At the r2SCAN level, Ge4Sc5 [Pnma] shows a transport spin polarisation P_t (negative for minority spin) of 0.00 %, an ω_p,min over all directions of 1.26 eV, an intraband plasma frequency maximised over crystal directions of 2.40 eV, a ρ × λ of 33.8 10⁻¹⁶ Ω m², a product of bulk resistivity and mean free path along the most favourable axis of 24.8 10⁻¹⁶ Ω m² and a ρ × λ (worst-case axis) of 93.4 10⁻¹⁶ Ω m².
According to r2SCAN, HfO6Si2 [P42/mnm] (temperature: 300, grain: 20) has a lattice thermal conductivity along the most conductive direction at room temperature (BTE, r2SCAN) of 8.69 W/mK, an average LTC at room temperature excluding isotope scattering, from r2SCAN Boltzmann transport calculations of 8.27 W/mK, a 4ph scattering rate Γ_4ph normalised by the total rate for heat-carrying modes at room temperature (BTE with r2SCAN force constants) of 4.1 %, a phonon mean-free-path at a normalised accumulated thermal conductivity of 0.5 at room temperature (Peierls–Boltzmann equation, r²SCAN) of 14.4 nm, an a-axis lattice thermal conductivity at room temperature (r2SCAN, phonon BTE) of 7.98 W/mK and a lattice thermal conductivity along the b axis at room temperature (BTE, r2SCAN) of 7.98 W/mK.
According to HSE06, CaFeOSe [Pnma] has a phonon mean free path at 50% cumulative lattice thermal conductivity at room temperature (BTE, HSE06) of 55.7 nm and a four-phonon scattering rate normalized to the total rate for heat-carrying phonons at room temperature (BTE at the HSE06 level) of 8.0 %.
According to r2SCAN, CaGa6Rh [P4/mmm] has a V/N of 18.5 Å3/atom.
At the r2SCAN level, Heusler AlNi2Ti shows a ρ of 6.39 g cm⁻³, an energy relative to the most stable decomposition products of -53 meV per atom, a cohesive energy per atom of 5.03 eV/atom and a density of states at the Fermi level of 0.83 per eV per atom. Measurements on AlNi2Ti (Fm-3m) find a density of 6.38 g/cm³ (DO3).
According to r2SCAN, Al2HgTe4 [I-4] has a B_0 of 31 GPa.
At the r2SCAN level, GeLa2Si2 [Cmcm] shows a ρ of 5.67 g cm⁻³, an energy relative to the most stable decomposition products of 30 meV per atom, a cohesive energy per atom of 5.00 eV/atom and a density of states at the Fermi level of 0.51 per eV per atom.
At the r2SCAN level, the (221) surface of Fe3Ag [Pm-3m] shows a workfunction of 4.25 eV.
According to HSE06, Al2Ca3O6 [R-3] has a calculated minimum direct band gap of 4.99 eV, a ρ of 2.97 g cm⁻³ and an energy relative to the most stable decomposition products of 69 meV per atom. Experimentally, Al2Ca3O6 (Pa-3) has a density of 3.04 g/cm³ (293 K).
According to PBEsol, the (010) face of CaCuIn2 [Cmcm] has a surface energy of 0.74 J/m^2.
At the HSE06 with spin-orbit coupling where it matters, averaged at 300 K, over all directions level, O5Sr2Zn3 [Immm] shows a ⟨m_h*⟩ (HSE06) of 1.31 m_e.
At the r2SCAN level, La2PtSi2 [C2/m] shows a V/N of 23.3 Å3/atom.
At the r2SCAN+rVV10 level, the (320) face of AlGaN2 [Pna21] shows a surface energy of 2.45 J/m^2.
According to Meep, on r2SCAN with the gap of HSE06, O10SnTi4 [P-1] has a zone efficiency of a planar lens at 633 nm of 51.1 %.
At the r2SCAN, with PBEsol+U's ε∞ level, Cd2InMo3Se8 [R-3m] shows a static k value of 13.6.
According to r2SCAN, Li2AgGa2 [R-3m] has a magnetic moment per atom of 0.00 μB/atom.
At the HSE06 level, BaO6Ta2 [P-31m] shows a V/N of 15.7 Å3/atom.
According to r2SCAN, the (112) surface of LiYPdGe2 [I-4m2] has a surface energy of 1.13 J/m^2.
At the r2SCAN level, P2S4Sc5 [C2/m] shows a ρ of 3.18 g cm⁻³, an energy relative to the most stable decomposition products of 63 meV per atom, a cohesive energy per atom of 5.49 eV/atom and a density of states at the Fermi level of 0.21 per eV per atom.
According to AMSET without the carriers' screening of phonons (r2SCAN's bands fitted to HSE06's, with spin-orbit coupling), PbSb2Te4 [R-3m] (temperature: 600, bands: hse06, carriers: electrons, doping: 19) has a relative contribution of polar optical phonons to electron scattering in the pure crystal at 600 K of 93 %, a Fröhlich scattering rate for electrons in the pristine material at 600 K of 51.0 per ps, an electrical conductivity σ calculated with AMSET for 10¹⁹ cm⁻³ electron doping at 600 K of 302 S/cm and an AMSET-predicted Seebeck coefficient α at 600 K for 10¹⁹ cm⁻³ electron doping of -168 uV/K.
At the r2SCAN+rVV10 level, BaCaP2Zn [Cmc21] shows an a-axis lattice thermal conductivity at room temperature (r2SCAN, phonon BTE) of 3.87 W/mK, a lattice thermal conductivity along the b axis at room temperature (BTE, r2SCAN) of 2.20 W/mK, a c-axis κ_lat at room temperature from first-principles Boltzmann transport (r²SCAN) of 2.56 W/mK, a phonon mean-free-path at a normalised accumulated thermal conductivity of 0.5 at room temperature (Peierls–Boltzmann equation, r²SCAN) of 41.0 nm, an average LTC at room temperature excluding isotope scattering, from r2SCAN Boltzmann transport calculations of 2.90 W/mK and a 4ph scattering rate Γ_4ph normalised by the total rate for heat-carrying modes at room temperature (BTE with r2SCAN force constants) of 5.6 %.
According to r2SCAN+rVV10, for the best-conducting or the mean polarisation, La4Sb2Te [I-42d] (remark: above a zero of ε1 at 0.53 eV that is too damped to count) has a ħω_p of the lowest plasmon (most conductive polarisation or polarisation average) of 13.81 eV.
At the r2SCAN level, As2CuGa3Te2 [C2] shows a magnetic moment per atom of 0.00 μB/atom.
According to r2SCAN, AlAuTi [P63/mmc] has a magnetic moment per atom of 0.00 μB/atom.
According to r2SCAN, CaAg3Ga2 [Cmmm] has an E_f of -0.25 eV/atom.
At the r2SCAN level, the (111) face of Bi2Ca [Cmcm] (remark: perhaps lowered by a distortion) shows a surface energy of 0.46 J/m^2.
According to r2SCAN+rVV10, TaFeP [Pnma] has an E_f of -0.76 eV/atom.
At the r2SCAN level, SrCaSi [P-62m] shows a B_0 of 38 GPa.
At the PBEsol level, Fe2TiSi [Fm-3m] (temperature: 300) shows a κ_lat,c (300 K, BTE, PBEsol) of 62.85 W/mK.
At the r2SCAN level, CaCsInO3 [Cmcm] shows a calculated band gap of 2.59 eV.
According to r2SCAN+rVV10, InSb2Te4 [R-3m] has a B_0 of 34 GPa.
At the r2SCAN level, spinel CrFeO4Zn [Imma] shows a fraction of the positive contribution to thermal expansion canceled by modes with negative Grüneisen parameters at room temperature (r2SCAN) of 5 %, a fully quasi-harmonic mean linear thermal expansivity at room temperature computed with r2SCAN of 5.5 ppm/°C and a thermoelastic relaxation strength at room temperature (r2SCAN) of 4.95 parts per thousand.